F diffusion along the Σ7 (321)[-111] symmetric tilt grain boundary in bcc W | PBEsol (remark: the same calculation in r2SCAN missed its lab check) | relative stability of substitutional F (energy above the lowest-energy F state there) 0.99 eV | relative stability of the F interstitial (energy above the lowest-energy F state there) 0.00 eV
lateral F diffusion within the coincidence-lattice interface of Ir(111) on N-terminated TiN(111), near-coincidence 16:13 cell, rotated through 13.9°, TiN layer under 0.8% and 0.8% in-plane strain | r2SCAN (remark: this method missed its lab check; an idealized interface) | relative stability of substitutional F (energy above the lowest-energy F state there) 0.00 eV | relative stability of the F interstitial (energy above the lowest-energy F state there) 0.01 eV